Y8P3OS4 (R-3m, No. 166) was studied in DFT-r2SCAN, where its interband ε2 (3 eV) equals 3.3 and its interband ε2 (5 eV) equals 5.5.
PrNdPm2N4 (P2/m, No. 10) was studied in DFT-r2SCAN, where its mean electron mass equals 0.12 m_e.
Within DFT-r2SCAN, La6FeGe2S14 (P3, No. 143) is found to have a mean Bader charge (La) of 1.95 e, a mean Bader charge (Fe) of 1.10 e, a mean Bader charge (Ge) of 1.44 e and a mean Bader charge (S) of -1.12 e.
Within r2SCAN+U+rVV10, CsTlFe2I8 (P-3, No. 147) is found to have a mean Bader charge (Cs) of 0.87 e, a mean Bader charge (Tl) of 0.61 e, a mean Bader charge (Fe) of 1.13 e and a mean Bader charge (I) of -0.47 e.
Na3DyBi2S6 (C2/m, No. 12) was studied in r2SCAN shifted to the HSE06 gap (remark: 4f levels left out), where its onset of direct absorption at 1 per μm equals 3.29 eV, its calculated onset above band gap equals 0.53 eV, its onset of direct absorption at 10 per μm equals 3.39 eV, its direct absorption at 589 nm equals 0.00 per μm and its efficiency of an ideal solar cell 0.5 μm thick by direct absorption equals 2.3 %.
Within DFT-r2SCAN, Mg2Zn17 (R-3m, No. 166) is found to have a permittivity at 633 nm (ε1) of -29 and a permittivity at 633 nm (ε2) of 34.
HfZr3N (Pmn21) was studied in DFT-r2SCAN, where its states at Fermi level with spin-orbit coupling equals 0.60 per eV per atom and its cohesive energy with spin-orbit coupling equals 6.34 eV/atom.
Within r2SCAN+rVV10, Cs2BeZrSe4 (Fddd, No. 70) is found to have a field gradient Vzz (Se) of 11.3 ×10²¹ V/m² and a field gradient's asymmetry (Se) of 0.28.
AgSe6I2 (P-1) was studied in r2SCAN+rVV10, where its nearest neighbours (Se–Se) equals 2.36 Å, its nearest neighbours (Ag–Se) equals 2.62 Å and its nearest neighbours (Ag–I) equals 2.85 Å.
ZrFe4Zn8 (I4/mmm, No. 139) was studied in DFT-r2SCAN, where its electrons per atom (filled shells, Zr 4d) equals 3.5, its band centre from the Fermi level (filled shells, Zr 4d) equals -1.98 eV, its electrons per atom (filled shells, Fe 3d) equals 6.9, its band centre from the Fermi level (filled shells, Fe 3d) equals -2.61 eV, its electrons per atom (filled shells, Zn 3d) equals 10 and its band centre from the Fermi level (filled shells, Zn 3d) equals -7.47 eV.
Ni2CoTi3(PO4)6 (P1, No. 1) was studied in r2SCAN+U, where its elastic constant (C24) equals -3.1 GPa, its elastic constant (C25) equals -2.2 GPa, its elastic constant (C26) equals -13.8 GPa, its elastic constant (C34) equals -7.2 GPa, its elastic constant (C35) equals -10.8 GPa and its elastic constant (C36) equals -7.4 GPa.
Within r2SCAN+rVV10, Tl4Y3PuSe8 (R-3m) is found to have a nearest neighbours (Y–Se) of 2.87 Å, a nearest neighbours (Pu–Se) of 2.91 Å and a nearest neighbours (Tl–Se) of 3.27 Å.
Within DFT-r2SCAN, Ti3Ir4Zn (Pmma, No. 51) is found to have a reflectance (450 nm) of 53 %, a reflectance (550 nm) of 53 %, a reflectance (633 nm) of 52 % and a reflectance (650 nm) of 52 %.
Within DFT-r2SCAN, Zr4RhAl (I422, No. 97) is found to have a field gradient Vzz (Al) of 1.03 ×10²¹ V/m², a field gradient's asymmetry (Al) of 0.00, a quadrupole coupling size (Al) of 3.67 MHz and a highest NQR line (Al) of 1.10 MHz.
Within DFT-r2SCAN, LaScB12 (P4/mmm, No. 123) is found to have an interband ε2 (0.5 eV) of 28, an interband ε2 (0.75 eV) of 10, an interband ε2 (1 eV) of 5.0, an interband ε2 (1.25 eV) of 4.2, an interband ε2 (1.5 eV) of 2.8 and an interband ε2 (2 eV) of 2.0.
RbMnAtO6 (P312, No. 149) was studied in DFT-r2SCAN, where its electrons per atom (filled shells, O 2p) equals 4.8 and its band centre from the valence band top (filled shells, O 2p) equals -2.14 eV.